Simulation summary

compound; system; method; remark; core-level shift (CLS) of Hf 4f from its mean binding energy inside the pristine (defect-free) amorphous HfO2 [eV]
amorphous HfO2 on an amorphous SiO2 substrate; "Hf atom (bonded to 6 O at 1.98 to 2.20 Å; 3.7 Å from the defect's centre; 3.5 Å into the amorphous HfO2 from the interface) at interstitial H (charge +1; 4.0 Å into the amorphous HfO2 from the interface) in a stack"; r2SCAN ΔSCF on HSE06 geometries; "atoms' shifts narrowly missed their lab check; one small model of the interface; includes a wider rearrangement of the stack; the frozen core made Hf's shifts 21% too large in test molecules"; 0.14